According to r2SCAN on HSE06 geometries, Ca on Al's site next to Ti on Al's site in wurtzite AlN (P63mc) (charge -1, spin 1/2, about Cs symmetry, nucleus: Al with 4 N at 1.83 to 1.90 Å, 3.1 Å from the atom with the most spin, mean of 2 alike) (remark: the isotropic part lacks core polarization) has a ²⁷Al isotropic hyperfine coupling constant of 17.8 MHz and an axial part b of the aluminum-27 hyperfine interaction (A∥ = A_iso + 2b) of 0.83 MHz.
According to r2SCAN on HSE06 geometries, C on Al's site next to Si on Al's site in α-Al2O3 (R-3c) (charge +1, spin 1/2, about C3 symmetry, nucleus: Al with 6 O at 1.88 to 1.96 Å, 2.76 Å from the atom with the most spin) (remark: the isotropic part lacks core polarization) has a ²⁷Al isotropic hyperfine coupling constant of -7.20 MHz and an axial part b of the aluminum-27 hyperfine interaction (A∥ = A_iso + 2b) of 1.41 MHz.